DFT results

* (111) twin grain boundary of β-Ga2O3: r2SCAN (remark: from thin grains and few k-points, so it can be tenths of an eV off; the two grains' band edges are offset, which narrows the gap) highest occupied level relative to the bulk valence band maximum -0.03 eV, lowest empty level relative to the bulk conduction band minimum -0.14 eV
* Σ83 (735)[11-2] symmetric tilt grain boundary in diamond-cubic C: r2SCAN (remark: from thin grains and few k-points, so it can be tenths of an eV off) highest occupied level relative to the bulk valence band maximum -0.24 eV, lowest empty level relative to the bulk conduction band minimum -0.09 eV
* Σ11 (77-1)/(-5-57)[1-10] asymmetric tilt grain boundary in diamond-cubic Ge: r2SCAN (remark: from thin grains and few k-points, so it can be tenths of an eV off; a lower structure may exist; may depend on the cell's size) highest occupied level relative to the bulk valence band maximum -0.17 eV, lowest empty level relative to the bulk conduction band minimum -0.11 eV